Formula; Space group; Case; Theory; Result
orthorhombic ScRhPdCu; Pmmm; -; r²SCAN; "density of states within about 0.2 eV of the Fermi energy 0.491 states/eV per atom; average band velocity magnitude at E_F 4.617 10⁵ m/s; ħω_p (directional average) 4.722 eV; direction-averaged resistivity scaling figure of merit (ρ_0λ) 12.25 10⁻¹⁶ Ω m²"
trigonal CaScLi2Ga2; P-3m1; on the lattice of CaScCu2Ga2; HSE; density of states within about 0.2 eV of the Fermi energy 0.425 states/eV per atom
HgCu3S3Te; R3m; -; HSE; density of states within about 0.2 eV of the Fermi energy 0.613 states/eV per atom
tetragonal NbFePt2; P4/mmm; -; LDA (VWN); "density of states within about 0.2 eV of the Fermi energy 0.714 states/eV per atom; average band velocity magnitude at E_F 2.368 10⁵ m/s; spin polarisation in the vicinity of the Fermi level -75.12 %; largest local spin magnetic moment μ_spin 1.412 μB"